Simulation summary

Compound  Symmetry  System  Method  Remark  Result
titanium(IV) fluoride  Pnma  Nb_Ti defect, Wyckoff position 4c at (0.07, 0.25, 0.14), growth conditions giving the defect its lowest formation energy  r2SCAN+rVV10 with HSE06 band edges  further charges may be stable  formation energy E_f of the defect with charge +1 for a Fermi level at the top of the valence band -4.93 eV; formation energy E_f of the defect with charge 0 for a Fermi level at the top of the valence band 0.53 eV
CaYCuAu  Amm2  197Au Mössbauer resonance  r2SCAN meta-GGA  -  gold quadrupole splitting Δ 1.76 mm/s; zz component of the Au electric-field-gradient tensor in its principal axis system 16.6 ×10²¹ V/m²; Au quadrupolar asymmetry parameter η_Q 0.00
Cu2HgSnTe2Se2  C2  -  r2SCAN+rVV10  -  rms displacement of Se along the a axis at 298 K 0.110 angstrom; rms displacement u_rms of Se along [010] at T = 298 K 0.117 angstrom; rms displacement of Se along c at 298 K 0.116 angstrom
RbHgTaBr6  P-31c  -  r2SCAN+rVV10  -  zz component of the Hg electric-field-gradient tensor in its principal axis system 2.66 ×10²¹ V/m²; Hg quadrupolar asymmetry parameter η_Q 0.00
orthorhombic iron disulphide  -  As_S defect  HSE06 hybrid DFT  -  E(0/−) - E_VBM 0.99 eV; E_CBM - E(0/−) 1.25 eV
LaAuPb  P63/mmc  197Au Mössbauer spectrum  r2SCAN meta-GGA  -  gold quadrupole splitting Δ 2.77 mm/s; zz component of the Au electric-field-gradient tensor in its principal axis system 26.1 ×10²¹ V/m²; Au quadrupolar asymmetry parameter η_Q 0.00
ordered Ga0.5Al0.5Sb  I-42d  Sb_Ga defect  DD-RSH-CAM  -  E(2+/+) - E_VBM 0.44 eV; E_CBM - E(+/0) 0.66 eV; E(0/−) - E_VBM 1.38 eV; E_CBM - E(0/−) 0.09 eV
CsZn2(BO3)Cl2  R32  300 K  r2SCAN meta-GGA  -  lattice thermal conductivity 0.94 W/mK; isotopically pure lattice thermal conductivity 0.95 W/mK; κ_L at 100 nm grain size 0.86 W/mK; thermal diffusivity α (lattice only) 0.67 mm²/s; heat-capacity-weighted mean anharmonic linewidth relative to frequency (%) 4.7